Compound, Symmetry, System, Theory, Formation energy E_f [eV]
MoNb8TiCu8Li2Cs20Te40, #5, "neutral vacant Cu site, Cu-rich chemical potentials", r2SCAN meta-GGA, 1.26
ZrHfSr2O6, #14, "neutral vacant O site, O-rich chemical potentials", HSE06 hybrid DFT, 6.81
Ir4BiPb3O14, #166, "neutral vacant O site, O-rich chemical potentials", r2SCAN meta-GGA, 0.33
Th3Cu2S7, #14, "neutral vacant S site, S-rich chemical potentials", r2SCAN meta-GGA, 3.11
Sc2NiO4, #91, "neutral vacant O site, O-rich chemical potentials", r2SCAN+U, 6.27
Sn2RhNiCo2Mn2, #115, "neutral vacant Co site, Co-rich chemical potentials", r2SCAN meta-GGA, 0.10
PdZrSi, #62, "neutral vacant Zr site, Zr-rich chemical potentials", r2SCAN meta-GGA, 4.39
Ti19Hf18Si17, #160, "neutral vacant Ti site, Ti-rich chemical potentials", r2SCAN meta-GGA, 0.57